crystal & space group & case & method & result \\
\hline
intermetallic HfZnIn & P6$_{3}$/mmc & - & MACE-MPA-0 (machine-learned potential) & elastic constant C44 77.03 GPa; Poisson's ratio (Hill average) 0.262; longitudinal speed of sound in a polycrystal 4.005 km/s; transverse speed of sound in a polycrystal 2.273 km/s; elastic Debye temperature 281.3 K \\
intermetallic LuPd$_{2}$Ag & C2/m & - & AM05 & calculated band gap 0.00 eV \\
Zr$_{2}$La$_{2}$O$_{5}$Se$_{2}$ & I4/mmm & external pressure of 6 GPa & TPSS & calculated smallest direct gap 1.711 eV \\
Ga$_{5}$N$_{3}$PAs & Imm2 & - & r2SCAN & density 5.559 g/cm³; mean distance to the nearest neighbour 2.103 Å; lattice constant a 3.513 Å; lattice constant b 3.514 Å; lattice constant c 24.03 Å; mean distance from the Ga site to its first shell of neighbours 2.114 Å \\